Computed values

r2SCAN meta-GGA run on InGa2Al5N8 [P3m1, #156], point defect V_Al^{×} (site 5 of 5), cell size N_atoms = 64 (remark: doubtful: the moment doesn't fit the electron count, so bands are partly filled on this k-mesh) finished: net spin moment of the cell = 2.528 μB, largest spin moment on one atom = 0.528 μB